{"compound": "UNi2", "space_group": "Cmcm", "method": "PBEsol+SOC", "electronic DOS in a window of about ±0.2 eV centered on the Fermi energy [states/eV per atom]": 2.182}